Task: estimate the r2SCAN result for CaAg3Fe4O12 (Im-3).
Answer: Curie Weiss temperature -398 K

Q: What does r2SCAN give for Pd2RuO6 (P42/mnm)?
A: The Curie Weiss temperature is 11 K.

Task: estimate the r2SCAN result for Ba2NiRuO6 (Fm-3m).
Answer: Curie Weiss temperature 181 K

Task: estimate the r2SCAN result for Ra2SrOsO6 (I4/m, No. 87) (remark: With all its spins parallel, the crystal lies 7.4 meV per spin above this order in r2SCAN, which is far more than in the model. So its spins don't follow the model, and none of these values can be relied on).
Answer: Curie Weiss temperature 30 K

Task: estimate the r2SCAN result for NiAs-type CoS (P63/mmc, No. 194).
Answer: Curie Weiss temperature 130 K
Experimentally, it has a Curie-Weiss temperature of -645 K.

Q: What does r2SCAN give for Cr3GaC (Pm-3m)?
A: The Curie Weiss temperature is -246 K.

Q: What does r2SCAN give for Ti4Ni2In5 (P2/m, No. 10)?
A: The Curie Weiss temperature is 23 K.

Task: estimate the r2SCAN result for Y2Co2SiC (Immm) (remark: The state that began with all its spins parallel has moments of quite other sizes, and lies 34 meV per spin above this order in r2SCAN, which is far less than in the model. So its spins don't follow the model, and none of these values can be relied on).
Answer: Curie Weiss temperature -26 K and fastest magnon speed 170 km/s

Task: estimate the r2SCAN result for Ac2Mn2As2O3 (I4/mmm, No. 139).
Answer: Curie Weiss temperature 30 K

Task: estimate the r2SCAN result for ScCr2C2 (Fddd) (remark: The state that began with all its spins parallel has moments of quite other sizes, and lies 8.2 meV per spin above this order in r2SCAN, which is far more than in the model. So its spins don't follow the model, and none of these values can be relied on).
Answer: Curie Weiss temperature 310 K

Task: estimate the r2SCAN result for TaCo4Zn (F-43m, No. 216).
Answer: Curie Weiss temperature 1170 K

Q: What does r2SCAN give for Fe5O8 (C2/m, No. 12)?
A: The Curie Weiss temperature is -1210 K.

Q: What does r2SCAN give for TiVAu (P4/nmm, No. 129)?
A: The Curie Weiss temperature is -60 K.

Q: What does r2SCAN give for Sc4Mg5Zr4 (I4/m, No. 87)?
A: The Curie Weiss temperature is 290 K.

Task: estimate the r²SCAN+U result for Eu3TaAs3O (Pnma).
Answer: Curie Weiss temperature 2.9 K

Q: What does r2SCAN give for NiRh2Ir (C2/m, No. 12) (remark: With all its spins parallel, the crystal lies 10 meV per spin above this order in r2SCAN, which is far less than in the model. So its spins don't follow the model, and none of these values can be relied on)?
A: The Curie Weiss temperature is -23 K.

Task: estimate the r2SCAN result for Sc2Mg3Zr (P4/mmm, No. 123).
Answer: Curie Weiss temperature -0.095 K

Q: What does r2SCAN give for ScTi3Sb2 (I4mm, No. 107)?
A: The Curie Weiss temperature is 26 K.

Task: estimate the r2SCAN result for Cr2AlC MAX phase.
Answer: Curie Weiss temperature -108 K

Q: What does r2SCAN give for SrNi3Pd4O12 (Im-3, No. 204)?
A: The Curie Weiss temperature is 5.4 K.

Task: estimate the r2SCAN result for MgNbMn4 (F-43m, No. 216).
Answer: Curie Weiss temperature -1420 K

Q: What does r²SCAN+U give for LiEuPSe4 (Ama2, No. 40)?
A: The Curie Weiss temperature is -1.7 K.

Task: estimate the r2SCAN result for Co3VSe2S2 (Cmm2) (remark: With all its spins parallel, the crystal lies 52 meV per spin above this order in r2SCAN, which is far more than in the model. So its spins don't follow the model, and none of these values can be relied on).
Answer: Curie Weiss temperature -158 K

Task: estimate the r2SCAN result for V4Rh4Pd5 (I4/m, No. 87).
Answer: Curie Weiss temperature 152 K

Task: estimate the r2SCAN result for VCo3In2 (P4/mmm, No. 123).
Answer: Curie Weiss temperature 10 K

Task: estimate the r2SCAN result for VTe3 (Cmcm).
Answer: Curie Weiss temperature -8.5 K

Q: What does r2SCAN give for Cu2NiTaO6 (P1, No. 1)?
A: The Curie Weiss temperature is -10 K.

Task: estimate the r2SCAN result for Co3Si (Pm-3m, No. 221).
Answer: Curie Weiss temperature 751 K

Q: What does r2SCAN give for MnZnB (Cmcm, No. 63) (remark: With all its spins parallel, the crystal lies 111 meV per spin above this order in r2SCAN, which is far less than in the model. So its spins don't follow the model, and none of these values can be relied on)?
A: The Curie Weiss temperature is -1340 K.

Q: What does r²SCAN+U give for Sr2FeAlO5 (Cmc21, No. 36)?
A: The Curie Weiss temperature is -79 K.

Q: What does r2SCAN give for V5CrGa2 (I4/mmm, No. 139)?
A: The Curie Weiss temperature is 241 K.

Task: estimate the r2SCAN result for VNiPd2 (I4/mmm, No. 139).
Answer: Curie Weiss temperature -14 K and fastest magnon speed 95 km/s